DFT (r2SCAN) predicts that the 12 Zn atoms in amorphous mixed oxide of indium, gallium and zinc in the atomic proportions 1:4:1 (quenched, defect-free, sample ID 7) (remark: not checked against measurements; a learned potential made the glass) has a standard deviation over atoms of the initial-state Zn 1s shift of 0.38 eV, a lowest initial-state Zn 1s binding-energy shift (relative to their mean) of -0.55 eV and a highest initial-state Zn 1s binding-energy shift (relative to their mean) of 0.70 eV.
DFT (r2SCAN) predicts that the 28 Zn atoms in amorphous mixed oxide of indium, gallium and zinc in the atomic proportions 2:1:2 (quenched, defect-free, sample ID 7) (remark: not checked against measurements; a learned potential made the glass) has a standard deviation over atoms of the initial-state Zn 1s shift of 0.28 eV, a lowest initial-state Zn 1s binding-energy shift (relative to their mean) of -0.45 eV and a highest initial-state Zn 1s binding-energy shift (relative to their mean) of 0.73 eV.